Calculated properties

Within r²SCAN+rVV10 on rescaled PBEsol geometries, the Ru solute atom at the (100) surface of copper (Fm-3m) (Ru embedded in the topmost layer midway between steps, replacing one Cu, Ru–Ru spacing 7.6 Å parallel to the steps, which run along [011] between 11.4 Å terraces on non-reconstructed vicinal (9 -1 1)) (remark: relaxed with another moment than this method's) is found to have a magnetic moment of Ru of 1.5 μB.

Ru_i migration in Ta2AlC (P63/mmc) was studied in r2SCAN, where its magnetic moment of Ru (in the lowest state) equals 0.0 μB, its relaxation volume (in the lowest state) equals 12.1 Å³, its shortest Ru-Al distance (in the lowest state) equals 2.30 Å and its shortest Ru-Ta distance (in the lowest state) equals 2.63 Å.